Formula, Symmetry, Case, Functional, Result
fluorite-type MgF2, Fm-3m, -, GGA-PBEsol, effective mass of electrons 0.49 mₑ
Ga3P2As, P3m1, -, HSE, calculated maximum gap around the Fermi energy 1.740 eV; calculated electronic gap between occupied and empty levels 1.740 eV
Ti2Ni, -, "film with its surfaces parallel to the (101) planes, about 14 Å thick ({310} on the underlying cubic axes), with Sc for the outermost Ti", GGA-PBEsol, average DOS within approximately ±0.2 eV of the Fermi level 0.931 states/eV per atom
Mn3Ru3ZnP4, "P-6m2, hexagonal", "As(P) defect (9-fold site), 1 in 12", r²SCAN, lattice parameter along the a axis 7.181 Å; c 3.332 Å; average bond length at the dopant site (9 nearest neighbors) 2.541 Å; change in cell volume per atom 1.333 %